{"formula": "gas-phase reaction Mo(MeCp)(CO)2(NO) → Mo(MeCp)(CO)(NO) + CO", "xc": "PBE0-D3(BJ)", "length of the Mo-C bond to the dissociating ligand before dissociation [Å]": 1.977, "summed Wiberg-Mayer bond order to the departing ligand": 1.01, "reciprocal of the compliance constant of the bond that breaks [N/m]": 275, "net Bader charge on the leaving group in the reactant [e]": -0.29, "electronic dissociation energy to unrelaxed fragments [kJ mol⁻¹]": 251}
{"formula": "gas-phase reaction MoEt6 → MoEt5 + Et", "xc": "PBE0-D3(BJ)", "length of the Mo-C bond to the dissociating ligand before dissociation [Å]": 2.197, "summed Wiberg-Mayer bond order to the departing ligand": 0.82, "reciprocal of the compliance constant of the bond that breaks [N/m]": 148, "net Bader charge on the leaving group in the reactant [e]": -0.26, "electronic dissociation energy to unrelaxed fragments [kJ mol⁻¹]": 192}